Calculated properties

crystal  space group  functional  enthalpy of formation [eV per atom]
FePdTeO6  C2  r2SCAN+U  -1.1
Na6UO6  R-3  DFT (r2SCAN)  -2.3
Y8Ga3Te4S  R-3m  r2SCAN+rVV10  -1.4
Ra2MgPaO6  Fm-3m  DFT (r2SCAN)  -3.1
C12H12AgNO3S  P21  r2SCAN+rVV10  -0.2
Nb2Co3Ir3  Amm2  DFT (r2SCAN)  -0.4
La6GeAs5  C2/m  r2SCAN+rVV10  -1.6
K2Y2NpS6  C2/m  r2SCAN+rVV10  -2.1